According to r2SCAN+rVV10, P63/mmc Ti(10-11) on R3m MoS2(0001) has a shortest distance across of 2.34 Å and an interface dipole of -0.817 eV.
According to DFT (r2SCAN), LaPt on amorphous HfO2 (remark: a learned potential made the glass; this method failed a lab check: effective work function on HfO₂) has an effective work function of 3.37 eV.
According to a dielectric-dependent hybrid+SOC, AgNbO3/NaTa0.25Sb0.75O3 on LSAT(001) has a hole barrier from the first layer into the second of 1.74 eV, a calculated first layer's gap of 2.04 eV and a calculated second layer's gap of 4.61 eV.
At the r2SCAN+rVV10 level, Cmce P (010) grown on P63/mmc MoSe2 (0001) shows a work of separation of 0.376 J/m², a shortest distance across of 3.47 Å and an interface dipole of 0.0826 eV.
According to r2SCAN+rVV10, I4/m Ta4N5 (001) grown on Fm-3m MgO (100) has a shortest distance across of 2.12 Å and an interface dipole of 1.48 eV.
At the DFT (r2SCAN) level, cubic Zr3NbN [Pm-3m, #221] shows an energy of formation of -0.8 eV per atom.
According to DFT (r2SCAN), tetragonal Ca4PtPb3 [P4/mmm, #123] has a volume of 27 Å³ per atom.
According to r2SCAN+rVV10, InGaTeO6 [P321] has an energy of formation of -1.7 eV per atom.